DFT results

crystal; space group; system; functional; e²qQ/h of ²⁷Al [MHz]; local spin population from Voronoi analysis [electrons]
wurtzite AlN; P63mc, hexagonal; boron atom occupying an aluminum lattice site next to a nitrogen monovacancy (B_Al–V_N), charge +2, spin 1/2, about Cs symmetry, nucleus: Al with 3 N at 1.82 to 1.83 Å, 3.45 Å from the atom with the most spin; DD-PBE0 on HSE06 geometries; 27.8; 0.137